Compound & Symmetry & Functional & Result \\
\hline
Mg8Ir2In & C2/m & r²SCAN & (ρλ)_max (worst transport axis) 25.2 ×10⁻¹⁶ Ω m² \\
tetragonal ZnZr$_4$Sb & P4/mcc & r²SCAN & (ρλ)_max (worst transport axis) 17.9 ×10⁻¹⁶ Ω m² \\
orthorhombic IrRh$_2$MnO$_8$ & Cmmm & r2SCAN+U & (ρλ)_max (worst transport axis) 36.4 ×10⁻¹⁶ Ω m²; spin polarization of the current 18 % \\
tetragonal Rh$_5$Mg$_4$Y & P4/mmm & r²SCAN & (ρλ)_max (worst transport axis) 16.1 ×10⁻¹⁶ Ω m² \\
rhombohedral Y$_6$Se$_2$S$_3$ & R$\bar{3}$m & r²SCAN & (ρλ)_max (worst transport axis) 27.6 ×10⁻¹⁶ Ω m²; spin polarization of the current 2 % \\
TiInBi & Ima2 & r²SCAN & (ρλ)_max (worst transport axis) 28.0 ×10⁻¹⁶ Ω m² \\
tetragonal MoIr$_2$Si & P4/mmm & r²SCAN & (ρλ)_max (worst transport axis) 23.0 ×10⁻¹⁶ Ω m² \\
orthorhombic Mo$_4$VNb$_3$ & Pmmm & r²SCAN & (ρλ)_max (worst transport axis) 9.12 ×10⁻¹⁶ Ω m² \\